First-principles data

compound  space group  functional  plasma energy ħω_p [eV]  root-mean-square Fermi velocity [×10⁵ m/s]  product of electrical resistivity ρ and carrier mean free path λ [×10⁻¹⁶ Ω m²]  minimum plasma energy ħω_p [eV]  max. plasma freq. [eV]  electrical resistivity times electron mean free path (ρ·λ) for transport along the best axis [×10⁻¹⁶ Ω m²]
Rh5CuGa4  P4/mmm, no. 123  r²SCAN  4.19  5.49  17.1  3.48  4.50  14.8